First-principles data

* niobium mononitride (#225), relaxed [111] tensile loading at a fixed hydrostatic pressure of 4 GPa, with the pressurized crystal as the stress and strain reference: DFT-PBEsol (remark: in r2SCAN the structure is unstable, or nearly so, even before it's strained) true stress at 57.5% tensile strain 105.7 GPa, true stress at 60% tensile strain 103.5 GPa
* ZnS (F-43m), in tension along [100], other stresses relaxed: DFT-PBEsol true stress at 15% tensile strain 11.1 GPa, true stress at 17.5% tensile strain 13.3 GPa, true stress at 20% tensile strain 15.4 GPa, true stress at 22.5% tensile strain 17.5 GPa, true stress at 25% tensile strain 19.5 GPa, true stress at 27.5% tensile strain 21.4 GPa
* carborundum (#216), stretched along [221], otherwise unconstrained: DFT-r2SCAN true stress at 1% tensile strain 5.21 GPa, true stress at 2.5% tensile strain 12.5 GPa, true stress at 5% tensile strain 23.4 GPa, true stress at 7.5% tensile strain 32.6 GPa, true stress at 10% tensile strain 40.0 GPa, true stress at 12.5% tensile strain 45.6 GPa
* hafnium mononitride (#225), stretched along [111], otherwise unconstrained: RPBE true stress at 15% tensile strain 41.8 GPa, true stress at 17.5% tensile strain 48.3 GPa